DFT results

## Ti3MnFe2 intermetallic (P4/mmm, no. 123)
DFT (PBEsol) results
unit-cell parameter a: 2.927 Å
lattice parameter c: 8.802 Å
density: 6.832 g cm⁻³
average nearest-neighbor distance: 2.530 Å

## Zr4N5 (I4/m), +1.6% biaxial strain in the (001) plane
DFT (r2SCAN) results
unit-cell parameter a: 7.380 Å
lattice parameter c: 4.402 Å
density: 6.025 g cm⁻³
average nearest-neighbor distance: 2.189 Å
distance from nitrogen to the closest atom in its first coordination shell: 2.184 Å
longest center-to-vertex distance in the N coordination polyhedron: 2.497 Å

## La2SbSe (P4/mmm, no. 123)
DFT (r2SCAN) results
unit-cell parameter a: 4.492 Å
lattice parameter c: 6.343 Å
density: 6.210 g cm⁻³
average nearest-neighbor distance: 3.171 Å

## RuPtAgAl intermetallic (F-43m, no. 216)
DFT (r2SCAN) results
unit-cell parameter a: 6.245 Å
density: 11.75 g cm⁻³
average nearest-neighbor distance: 2.704 Å

## GeI3 (R-3)
HSE06+D3 results
unit-cell parameter a: 7.424 Å
lattice parameter c: 23.45 Å
density: 4.037 g cm⁻³
average nearest-neighbor distance: 2.500 Å

## mercury lead sulfide HgPbS2 (P-4m2, no. 115)
hybrid DFT (HSE06) results
unit-cell parameter a: 4.401 Å
lattice parameter c: 6.324 Å
density: 6.396 g cm⁻³
average nearest-neighbor distance: 2.653 Å

## gallium aluminum sulfide GaAlS3 (Cmc21, no. 36), -0.75% isotropic strain within the (010) plane
HSE06+D3 results
unit-cell parameter a: 3.564 Å
lattice parameter b: 18.82 Å
lattice parameter c: 5.813 Å
density: 3.285 g cm⁻³
average nearest-neighbor distance: 2.267 Å
distance from aluminum to the closest atom in its first coordination shell: 2.349 Å

## Pb2Cd2SSe3 (P3m1, no. 156)
hybrid DFT (HSE06) results
unit-cell parameter a: 4.298 Å
lattice parameter c: 16.40 Å
density: 5.747 g cm⁻³
average nearest-neighbor distance: 2.707 Å